formula	case	method	remark	result
CH3CH(CH3)CH3 adsorbed on the N/Ti termination of TiN(100)	-	RPBE//rev-vdW-DF2	the same calculation in rev-vdW-DF2 missed its lab check	adsorption energy (negative if bound) 0.23 eV; formation energy (against CH4(g) and H2(g)) 2.60 eV
Ti(C5Me5)(OMe)3 adsorbed on hydroxylated α-Al2O3(0001), with 15.3 bridging OH per nm²	adsorbed without dissociation, 0.73/nm²	HSE06-D3//r2SCAN+rVV10	not checked against measurements	adsorption energy (negative if bound) -1.22 eV